Calculated properties

According to r2SCAN, LaRh2Cu4 (space group I4/mmm) has a cell parameter a of 6.388 angstrom and a c of 5.198 angstrom.
According to HSE06, tellurium at the antimony position (Te_Sb) (next to 1 Al and 3 In) in InAlAsSb (space group R3m, no. 160) (substitution level 1/8) (remark: doubtful: it includes the strain energy of another functional's geometry) has a substitutional energy of 0.30 eV.
According to r2SCAN, a freestanding sheet of PtV₂S₆ (space group C2/m, no. 12) (1-layer-thick film) has an electronic density of states near the Fermi level (within about 0.2 eV) of 0.182 states/eV per atom.
At the r2SCAN level, a (1 0 0)-oriented surface of LiMgBN₂ (space group I4̄m2, no. 119) (11.3 Å thick film) shows a surface energy γ of 0.78 J/m2.
According to HSE06, a (1 1 0)-oriented surface of Y₂Sc₃ (space group I4/mmm, no. 139) (9.5 Å thick film) has a WF of 2.68 eV.
At the LDA level, a neutral selenium vacancy (V_Se) (site 2 of 3) in Ta₂PdSe₆ (space group C2/m, no. 12) (pure-element reservoirs, 27-atom supercell) (remark: doubtful: it includes the strain energy of another functional's geometry) shows an E_form of 2.57 eV.
At the PBEsol level, a (112̄0)-oriented surface of RbKCd₂As₂ (space group P3̄m1, no. 164) (4.5 Å thick film) shows a surface energy γ of 0.39 J/m2.
At the HSE06 level, magnesium at the silver position (Mg_Ag) (next to 12 Ag) in PtAg₃ (space group P6̄m2, no. 187) (16.7% Mg substitution) shows an electronic density of states near the Fermi level (within about 0.4 eV) of 0.298 states/eV per atom.
At the r2SCAN level, a neutral native vanadium interstitial in Zr₃Ti₃V₄Si₆ (space group Amm2, no. 38) (pure-element reservoirs, 32-atom supercell) shows an E_form of 2.37 eV.
According to PBEsol, AlB2-type MgB₂ has an electronic density of states near the Fermi level (within about 0.4 eV) of 0.233 states/eV per atom.
According to r2SCAN, zinc at the copper position (Zn_Cu) in Au₅Cu₂InSn₈ (space group P1̄, no. 2) (substitution level 1/4) has an electronic density of states near the Fermi level (within about 0.4 eV) of 0.365 states/eV per atom.
According to r2SCAN, a neutral gallium vacancy (V_Ga) (site 2 of 5) in Ga₈AsSb₇ (space group Amm2, no. 38) (pure-element reservoirs, 32-atom supercell) (remark: doubtful) has an E_form of 2.38 eV.
At the r2SCAN level, MgInBi (space group F-43m) shows a ΔEf of -0.10 eV/atom.
According to r2SCAN, a (101̄0)-oriented surface of Y₃RhPd₂Sn₃ (space group P6̄2m, no. 189) (19.5 Å thick film) has a mean nearest-neighbour distance of 2.828 angstrom, a film thickness measured between the outermost atomic centers of 17.96 angstrom and a shortest interatomic contact of 2.729 angstrom.
At the PBEsol+DMFT level, PdPtSn₄ (space group P4/mmm, no. 123) shows a theoretical E_gap of 0.00 eV.
According to HSE06, HfAgCu (space group P4/mmm, no. 123) has a theoretical E_gap of 0.00 eV.
At the r2SCAN+rVV10 level, Hf substituting for Zr (15-fold site) in Zr2CoGe2 (space group C2/m) (25% Hf) shows an electronic density of states near the Fermi level (within about 0.4 eV) of 0.608 states/eV per atom.
At the PBEsol level, a neutral nitrogen interstitial (Nᵢ) in Pd₄GaAl₃ (space group R3, no. 146) (pure-element reservoirs, 32-atom supercell) (remark: doubtful) shows an E_form of 2.01 eV.
According to PET-OMAD-S (machine-learned potential), Pb₆Se₅Te (space group P3̄m1, no. 164) has an average volume per atom of 29.2 Å^3/atom.
According to PET-OMat-S (machine-learned potential), Y₂Ag (space group P6̄2m, no. 189) has an average volume per atom of 27.6 Å^3/atom.
At the optB86b-vdW level, a neutral lithium interstitial (Liᵢ) in Ba₂MgF₆ (space group P3̄m1, no. 164) (27 atoms per supercell) (remark: doubtful) shows a net spin magnetisation per cell of 0.016 μB and a max. atomic spin moment ms of 0.001 μB.
According to PBEsol, In₃GaAl₈As₁₂ (space group Cm, no. 8) has a hole conductivity effective mass (directional harmonic mean) of 0.187 m0 and an energy relative to the composition-weighted average of InAl₂As₃ and GaAl₂As₃ in their Imm2 forms of 1.744 meV atom⁻¹.
According to PBEsol, Pb₄SnSe₂STe₂ (space group Amm2, no. 38) has a ΔEf of -0.41 eV/atom.
At the MACE-MPA-0 (machine-learned potential) level, Mg₄In₄Sn (space group I4/mmm, no. 139) shows an isotropic shear modulus μ (Hill approximation) of 8.39 GPa, a Young's modulus (Voigt–Reuss–Hill average) of 23.49 GPa, a stiffness matrix element C11 of 48.32 GPa, a stiffness matrix element C12 of 36.69 GPa, a stiffness matrix element C13 of 32.49 GPa and a stiffness matrix element C33 of 53.12 GPa.